## monoclinic Al2O3 (P2_1/c), (0 0 1) surface plane, 5.0 Å film
r2SCAN results
γ_surf: 1.01 J m⁻²
experimental value: Al2O3 (phase not stated): mean surface energy = 0.905 J/m² (polycrystal)

## orthorhombic YMnGe (Pnma), Fe incorporated on the Mn sublattice, 1 in 8
PBEsol results
ΔE_sub: 0.00 eV

## Hf5Si4 (P63/mcm)
GAM results
remark: doubtful: it includes the strain energy of another functional's geometry
formation energy from the elements: -0.93 eV/atom

## monoclinic In2Al3N5 (C2), neutral N-site vacancy (next to 2 Al and 2 In), 30-atom cell, from the pure elements
PET-OMAD-S (machine-learned potential) results
formation enthalpy: 2.51 eV

## orthorhombic Sr2CdO3 (Imm2), neutral Cd-site vacancy, 30-atom cell
PBEsol results
average outward movement of the atoms coordinating the defect site: 0.325 angstrom
maximum atomic displacement in the host lattice: 0.458 angstrom

## orthorhombic TaIrSi (Pnma), neutral Ta-on-Ir antisite defect, 24-atom cell, from the pure elements
PBEsol results
formation enthalpy: 2.10 eV

## Cs2PdI2Br4 (I4/mmm), Te substituting for Br, 1 in 16
HSE06 results
remark: doubtful: it includes the strain energy of another functional's geometry
ΔE_sub: 1.90 eV

## monoclinic VPd6Cu5 (C2/m)
BEEF-vdW results
DOS within ~0.4 eV of E_F: 0.658 states/eV per atom